formula	space group	case	theory	remark	result
Cu2HfSeS2	C2/m	electrons	HSE06 + SOC	-	peak thermoelectric power factor per relaxation time at 300 K 6.7 ×10¹⁰ W/(m K² s); peak thermoelectric power factor per relaxation time at 600 K 17 ×10¹⁰ W/(m K² s); peak thermoelectric power factor per relaxation time at 900 K 25 ×10¹⁰ W/(m K² s)
brannerite-type MgV2O6	C2/m	at 600 K	r2SCAN	-	phonon thermal conductivity along the a axis 2.7 W m⁻¹ K⁻¹; κph ∥ b 4.3 W m⁻¹ K⁻¹; κ_lat (c axis) 2.7 W m⁻¹ K⁻¹
CoWP₂	P6₃/mmc, No. 194	-	r2SCAN	-	one-dimensional rms displacement of W atoms at 0 K 0.026 Å; one-dimensional rms displacement of Co atoms at 0 K 0.039 Å; one-dimensional rms displacement of P atoms at 0 K 0.042 Å
LiCaVF6	P312	-	r2SCAN+U	-	one-dimensional rms displacement of Li atoms at 0 K 0.089 Å; one-dimensional rms displacement of Ca atoms at 0 K 0.049 Å; one-dimensional rms displacement of V atoms at 0 K 0.041 Å; one-dimensional rms displacement of F atoms at 0 K 0.065 Å
GaPdMgSc	F-43m, No. 216	XPS Pd 3d signal, reference: palladium, in space group 225	r2SCAN	-	binding energy with respect to EF 336.36 eV; core-level binding energy shift 1.28 eV; initial-state shift 0.64 eV; final-state screening contribution to the chemical shift 0.65 eV
Nd₄Si₃S₁₂	R3c, No. 161	T/K = 300	r2SCAN	-	phonon frequency below which 50% of the heat is carried for a grain size of 100 nm 42 cm^-1; phonon frequency below which 90% of the heat is carried for a grain size of 100 nm 141 cm^-1
calcium orthostannate	Imma, No. 74	T/K = 600	r2SCAN	-	phonon thermal conductivity along the a axis 7.3 W m⁻¹ K⁻¹; κph ∥ b 5.2 W m⁻¹ K⁻¹; κ_lat (c axis) 5.8 W m⁻¹ K⁻¹
shandite SnInCo₃S₂	-	-	r2SCAN + SOC	The undoped crystal's own electrons and holes change the coefficient by 10 μV/K or more up to 10¹⁹ per cm³ at 300 K, up to 10²⁰ at 600 K and up to 10²¹ at 900 K, and the second set's often at heavier doping and lower temperature too. Those values hang on the gap, and on giving electrons and holes the same relaxation time. r2SCAN usually makes a gap too narrow. HSE06 gives these bands a gap of 0.62 eV	intrinsic carrier concentration ni at T = 300 K 1.9e+18 cm⁻³; intrinsic carrier concentration ni at T = 600 K 5.8e+19 cm⁻³; intrinsic carrier concentration ni at T = 900 K 2.4e+20 cm⁻³
AuSbO₄	Cc, No. 9	-	r2SCAN	-	ω_max 849 cm^-1; highest zone-centre LO frequency 849 cm^-1; phonon band centre 365 cm^-1; ΘD from the first moment of the phonon DOS 700 K; largest gap in the vibrational density of states (VDOS) 44 cm^-1; vibrational energy at 0 K 67.9 meV atom⁻¹
Al2SiS	I-42d	electrons	HSE06 + SOC	-	thermopower at 900 K for a doping level of 1e+18 cm⁻³ -592 uV/K; thermopower at 900 K for a doping level of 1e+19 cm⁻³ -396 uV/K; thermopower at 900 K for a doping level of 1e+20 cm⁻³ -212 uV/K; thermopower at 900 K for a doping level of 1e+21 cm⁻³ -80 uV/K
FePS	P2₁/c, No. 14	electrons in the conduction band	r2SCAN + SOC	The undoped crystal's own electrons and holes change the coefficient by 10 μV/K or more up to 10¹⁸ per cm³ at 600 K and up to 10²⁰ at 900 K, and the second set's often at heavier doping and lower temperature too. Those values hang on the gap, and on giving electrons and holes the same relaxation time. r2SCAN usually makes a gap too narrow	thermopower at 900 K for a doping level of 1e+18 cm⁻³ -81 uV/K; thermopower at 900 K for a doping level of 1e+19 cm⁻³ -197 uV/K; thermopower at 900 K for a doping level of 1e+20 cm⁻³ -341 uV/K; thermopower at 900 K for a doping level of 1e+21 cm⁻³ -181 uV/K
LiMgPO4	Pnma	-	r2SCAN	-	RMS atomic displacement (Li, a axis, 298 K) 0.134 Å; rms vibrational amplitude of Li in the b direction at 298 K 0.120 Å; rms thermal displacement of Li atoms parallel to c at 298 K 0.120 Å; RMS atomic displacement (Mg, a axis, 298 K) 0.071 Å; rms vibrational amplitude of Mg in the b direction at 298 K 0.075 Å; rms thermal displacement of Mg atoms parallel to c at 298 K 0.076 Å
BiP₅	P2₁/m, No. 11	-	r2SCAN + SOC	The undoped crystal's own electrons and holes change the coefficient by 10 μV/K or more up to 10²⁰ per cm³ at 300 K, up to 10²⁰ at 600 K and up to 10²⁰ at 900 K, and the second set's often at heavier doping and lower temperature too. Those values, of which some even have their sign reversed, hang on the overlap, and on giving electrons and holes the same relaxation time. r2SCAN can close a real gap. HSE06 gives these bands no gap	intrinsic Seebeck coefficient at 300 K with DOS scattering 10 uV/K; intrinsic Seebeck coefficient at 600 K with DOS scattering 33 uV/K; intrinsic Seebeck coefficient at 900 K with DOS scattering 47 uV/K
indium oxyhydroxide	Pmn2₁, No. 31	T/K = 300	r2SCAN	-	phonon frequency below which 50% of the heat is carried for a grain size of 100 nm 100 cm^-1; phonon frequency below which 90% of the heat is carried for a grain size of 100 nm 193 cm^-1
laffittite (HgAgAsS₃)	-	-	r2SCAN	-	mass-specific isochoric heat capacity at 298 K 0.290 J g⁻¹ K⁻¹
lithium selenate	R-3, No. 148	T/K = 300	r2SCAN	-	median mean free path of heat carriers 48 nm; v_median of heat-carrying phonons 2.5 km s⁻¹; median τph (heat carriers) 16 ps
cobalt orthovanadate	Cmc2₁, No. 36	T/K = 600	r2SCAN+U	-	phonon frequency at which cumulative κ_lat reaches 50% of the total 67 cm^-1; phonon frequency at which cumulative κ_lat reaches 90% of the total 154 cm^-1
ordered Ba₀.₅Sr₀.₅Se₀.₅S₀.₅	R3m, No. 160	-	r2SCAN+rVV10 and r2SCAN	-	electron Fröhlich coupling constant 1.92; binding energy of the electron polaron 56 meV; conduction-band polaron mass 0.63 m0; Fröhlich coupling constant α for holes 2.52; polaron binding energy for holes 74 meV; m* (hole polaron) 1.4 m0
Ag2SiTe3	Cc	holes	r2SCAN + SOC	The undoped crystal's own electrons and holes change the coefficient by 10 μV/K or more up to 10¹⁸ per cm³ at 600 K and up to 10¹⁹ at 900 K, and the second set's often at heavier doping and lower temperature too. Those values hang on the gap, and on giving electrons and holes the same relaxation time. r2SCAN usually makes a gap too narrow. HSE06 gives these bands a gap of 0.94 eV	peak thermoelectric power factor per relaxation time at 300 K 8.4 ×10¹⁰ W/(m K² s); peak thermoelectric power factor per relaxation time at 600 K 21 ×10¹⁰ W/(m K² s); peak thermoelectric power factor per relaxation time at 900 K 30 ×10¹⁰ W/(m K² s)
Cs2NaVO4	P21/m	-	r2SCAN	-	one-dimensional rms displacement of Cs atoms at 0 K 0.047 Å; one-dimensional rms displacement of Na atoms at 0 K 0.065 Å; one-dimensional rms displacement of V atoms at 0 K 0.042 Å; one-dimensional rms displacement of O atoms at 0 K 0.070 Å
wurtzite beryllium telluride	P6₃mc, No. 186	-	r2SCAN	-	average vibrational frequency of the beryllium atoms 438 cm^-1; average vibrational frequency of the tellurium atoms 120 cm^-1
VSiF₆	R-3, No. 148	T/K = 300	r2SCAN+U	-	phonon frequency below which 50% of the heat is carried for a grain size of 100 nm 79 cm^-1; phonon frequency below which 90% of the heat is carried for a grain size of 100 nm 243 cm^-1
alpha-lanthanum sesquisulfide	-	T/K = 600	r2SCAN+rVV10	-	phonon frequency below which 50% of the heat is carried for a grain size of 100 nm 58 cm^-1; phonon frequency below which 90% of the heat is carried for a grain size of 100 nm 134 cm^-1
Zr6C5O	C2/m	-	r2SCAN	-	first-neighbor distance r(Zr–C) 2.29 Å; first-neighbor distance r(Zr–O) 2.39 Å
CdLaCsTe₃	Cmcm, No. 63	-	r2SCAN and r2SCAN+rVV10	-	high-frequency dielectric constant 5.85; ionic dielectric constant 4.97; refractive index (RI) 2.42; birefringence 0.356; electronic zero-frequency reflectivity R(0) 0.172; electronic polarizability volume 34.8 Å³ per formula unit
anti-CdI2-type tantalum hemicarbide	-	-	HSE06 + SOC	-	σ/τ (undoped, 300 K) 140 ×10¹⁸ per Ω m s; σ/τ (undoped, 600 K) 150 ×10¹⁸ per Ω m s; σ/τ (undoped, 900 K) 160 ×10¹⁸ per Ω m s
Ho₃CeS₆	P2₁/m, No. 11	T/K = 600	r2SCAN	-	phonon frequency at which cumulative κ_lat reaches 50% of the total 42 cm^-1; phonon frequency at which cumulative κ_lat reaches 90% of the total 101 cm^-1
CuYBaTe₃	Cmcm, No. 63	-	r2SCAN+rVV10	-	computed smallest valence-to-conduction band separation at the same k-point 1.09 eV; computed band gap in the presence of spin-orbit coupling 0.56 eV
Ga₅P₃Se₃	Pmm2, No. 25	-	r2SCAN	-	average on-site force constant of Ga 164 N/m; average on-site force constant of P 203 N/m; average on-site force constant of Se 132 N/m
Ba₅P₂O₂	Ima2, No. 46	holes in the valence band	r2SCAN + SOC	-	thermopower at 900 K for a doping level of 1e+18 cm⁻³ 751 uV/K; thermopower at 900 K for a doping level of 1e+19 cm⁻³ 556 uV/K; thermopower at 900 K for a doping level of 1e+20 cm⁻³ 358 uV/K; thermopower at 900 K for a doping level of 1e+21 cm⁻³ 166 uV/K
low-temperature argyrodite Li₆AsS₅I	-	-	r2SCAN	-	NLO coefficient d_powder 1.23 pm/V; max. d_SHG (all polarizations parallel) 1.90 pm/V; Miller's ratio 0.046 pm/V
TaCsB₂O₆	Pmn2₁, No. 31	-	r2SCAN	-	NLO coefficient d_powder 0.31 pm/V; max. d_SHG (all polarizations parallel) 0.63 pm/V; Miller's ratio 0.029 pm/V